Calculated properties

Zr2MoRh [Fm-3m] by PET-OMAD-S (machine-learned potential) (remark: without LO-TO splitting) -> ω_max(Γ) 196 cm⁻¹
SnSTe [F-43m] by r2SCAN -> heat of formation -0.3 eV atom⁻¹
Mg2SiS4 [I-42m] by PBEsol (remark: without LO-TO splitting) -> ω_max(Γ) 532 cm⁻¹
Hf2Pd2LiAg [Amm2] by r2SCAN+D3(BJ)-ATM -> mean atomic volume 17 Å^3/atom
Pb2SnSSe2 [P-3m1], -1% biaxial strain in the (10-10) plane by r2SCAN -> lowest zone-center optical phonon frequency (negative if imaginary) -28.03 cm⁻¹
Ta3ZrVN5 [P3m1] by r2SCAN-L -> electronic DOS in a window of about ±0.2 eV centered on the Fermi energy 0.245 states/eV per atom
SrMg2SbBi [P3m1] by LDA -> calculated smallest valence-to-conduction band gap at the same k-point 1.130 eV
TiIrBi [F-43m] by PET-OMAD-S (machine-learned potential) -> heat of formation -0.4 eV atom⁻¹
GaAlNP [Pmc2_1] by r2SCAN -> length of lattice vector a 3.515 Å, b 6.047 Å, lattice constant c 5.683 Å, mass per unit volume 3.896 g/cm3, ⟨dNN⟩ 2.042 Å, distance from aluminum to the closest atom in its first coordination shell 1.897 Å
La3ZrO [Pm-3m] by AM05 -> mean atomic volume 25 Å^3/atom
Ba2SrAs2 [P-3m1], +1.5% equibiaxial strain in (0001), other strain components zero by r2SCAN (remark: without LO-TO splitting) -> ω_max(Γ) 135 cm⁻¹
Ag2CdSiSeTe3 [Cm], -2.4% biaxial strain in the (100) plane by PET-OMat-S (machine-learned potential) -> strain energy 7.542 meV/atom, mean biaxial stress (tension positive) -1.615 GPa
BaFe2C2 [I4/mmm] by MACE-MPA-0 (machine-learned potential) -> heat of formation -0.1 eV atom⁻¹
CoAg7 [I4/mmm] by PBEsol (remark: not the ground state) -> electronic DOS in a window of about ±0.2 eV centered on the Fermi energy 0.561 states/eV per atom, spin polarisation near the Fermi level -49.58 %, G_VRH 39.65 GPa, VRH Young's modulus 107.5 GPa, stiffness matrix element C11 155.7 GPa, stiffness matrix element C12 103.2 GPa
Zr6MnFe2Rh3 [Cmmm] by r2SCAN -> mean atomic volume 17 Å^3/atom
Mg3ZnSe2Te2 [R3m] by PET-OMat-S (machine-learned potential) -> lowest zone-center optical phonon frequency (negative if imaginary) 31.37 cm⁻¹
SrMgLa2 [Fm-3m] by HSE06 -> stiffness matrix element C44 27.49 GPa, Poisson's ratio (Hill) 0.261
ZrCuAl [P6_3/mmc], at the lattice parameters of TiCuAl by PBEsol -> electron-phonon resistivity at 300 K 35 uOhm cm
ScMn2Si2 [I4/mmm], on the lattice of DyMn2Si2 by PBEsol+SOC -> electronic DOS in a window of about ±0.2 eV centered on the Fermi energy 0.596 states/eV per atom, maximum local spin moment 1.866 Bohr magnetons, maximum magnitude of the site-projected orbital moment 0.028 Bohr magnetons
Rh4Ni [I4/m], at 5 GPa by PBEsol -> mean atomic volume 13 Å^3/atom
HgZn3Se3Te [Pmm2] by HISS -> lowest zone-center optical phonon frequency (negative if imaginary) 34.25 cm⁻¹
SrAg2Sn2 [I4/mmm] by r2SCAN -> heat of formation -0.4 eV atom⁻¹
Al4NAs2Sb [I-42m], at 0.5 GPa by r2SCAN -> calculated bandgap 1.1 eV
BaCu2HfS4 [I222], uniaxial [100] strain of -1.2% by PBEsol (remark: without LO-TO splitting) -> ω_max(Γ) 372 cm⁻¹